Calculated properties

hybrid DFT (HSE06) predicts that an In-on-Hf substitution paired with an interstitial H atom (In_Hf–H_i) in monoclinic HfO2 (charge -1, spin 1/2, about C1 symmetry, nucleus: H with 1 O at 0.98 Å and 1 Hf at 2.38 Å, part of the defect, 2.38 Å from the atom with the most spin) (remark: this charge is never the stable one) has a ¹H A-tensor principal component of least magnitude of 4.93 MHz, an intermediate-magnitude principal value of the ¹H hyperfine tensor of 5.91 MHz and a largest-magnitude principal value of the ¹H hyperfine tensor of 11.5 MHz. DFT (r2SCAN) predicts that a Ga atom (bonded to 5 O at 1.85 to 1.99 Å) (the lower in coupling of 2 such) in amorphous oxide of Ga and Zn in the atomic ratio 5:1 (melt-quench model no. 6, without defects) (remark: such values missed their lab check; a learned potential made the glass) has a ⁷¹Ga QCC (C_Q) of 7.6 MHz and an asymmetry parameter η of the electric field gradient tensor of 0.33. rev-vdW-DF2 gives an ordered monolayer of the sulfonic acid C4H10O3S (R-SO3H → RSO3* + ½ H2, R = butyl) on clean Rh(111) (Γ = 4.6 molecules nm⁻², 2/cell) a number of gauche defects in the chains of 0 per cell, a ⟨N_bonds⟩ (molecule–surface) of 2.5 per molecule and a mean d(O_mol–Rh_surf) of 2.17 angstrom. G0W0@ωB97X-D3(BJ)//ωB97X-D3(BJ) gives gaseous GeMe3(OAc) (name: (acetato)trimethylgermane) a vertical ionization energy from occupied level 7 (counted from the HOMO, degenerate levels as one) of 13.9 eV, a vertical ionization energy from occupied level 8 (counted from the HOMO, degenerate levels as one) of 14.0 eV, a vertical ionization energy from occupied level 9 (counted from the HOMO, degenerate levels as one) of 14.2 eV, a vertical ionization energy from occupied level 10 (counted from the HOMO, degenerate levels as one) of 14.2 eV, a vertical ionization energy from occupied level 11 (counted from the HOMO, degenerate levels as one) of 14.6 eV and a vertical ionization energy from occupied level 12 (counted from the HOMO, degenerate levels as one) of 15.3 eV. DFT (r2SCAN) predicts that an O atom (bonded to 1 In and 2 Zn at 1.92 to 2.04 Å) in amorphous oxide of In and Zn in the atomic ratio 1:1 (melt-quench model no. 7, without defects) (remark: such values missed their lab check; a learned potential made the glass) has a ¹⁷O quadrupolar coupling constant C_Q of 6.32 MHz and an asymmetry parameter η of the electric field gradient tensor of 0.51. hybrid DFT (HSE06) gives F on O's site next to La on Zr's site in HfZrO4 (Pc) (polar orthorhombic phase, Hf and Zr in alternate (001) planes, charge -1, spin 1/2, on the O site with 1 Hf and 2 Zr at a mean 2.11 Å, about C1 symmetry, nucleus: Hf with 7 O at 2.06 to 2.23 Å, 3.38 Å from the atom with the most spin) (remark: hardly checked against measurements for such a metal; this charge is never the stable one; the isotropic part lacks core polarization) a ¹⁷⁷Hf principal hyperfine coupling constant (smallest in magnitude) of 23.6 MHz, an intermediate-magnitude principal value of the ¹⁷⁷Hf hyperfine tensor of 25.9 MHz and a ¹⁷⁷Hf principal hyperfine coupling constant (largest in magnitude) of 26.3 MHz. hybrid DFT (HSE06) predicts that a Be-on-Ga substitution paired with a Sb monovacancy (BeGa–VSb) in zinc-blende GaSb (F-43m) (global-minimum configuration found for each charge state) (remark: not checked against measurements) has an Ω_rel for q = +2 with E_F at the valence-band maximum of 16.8 Å^3, a relaxation volume for q = +2, E_F at the CBM of 65.8 Å^3, a biaxial strain coefficient of the formation energy ((001) plane, tensile strain positive) in charge state +2, Fermi energy at the valence-band maximum of -65 meV/%, a strain sensitivity of the defect formation energy under [110] uniaxial tensile stress, signed minimum over orientations (q = +2, Fermi level at VBM) of -35 meV/% and a max ∂E_form/∂ε for [110] uniaxial stress, tension positive, maximum taken over orientations, charge state q = +2, ε_F = VBM of -28 meV/%. rev-vdW-DF2 gives gaseous Co(C7H9N)2(hfac)2 (C7H9N has SMILES CCc1ccncc1) (from the crystal with space group P21/c, 2 formula units per primitive cell, an ordered model of a disordered crystal) a dipole moment magnitude of 0.04 D, an average length of the Co–O bonds of 2.021 angstrom and an average length of the Co–N bonds of 2.116 angstrom.